First-principles data

Na3SeS2 in No. 150 by HSE06 => calculated direct gap Eg^dir 2.40 eV, calculated Eg^SOC 1.32 eV
K3MoO5 in No. 156 by r2SCAN+U => mass per unit volume 2.85 g/cm³, energy above the convex hull of competing phases 16 meV/atom
PbTcO3 in No. 20 by r2SCAN => V/N 13.3 Å³/atom
CaLaAlGeO6(10-14) surface in No. 146 by r2SCAN => specific surface energy 1.50 J m-2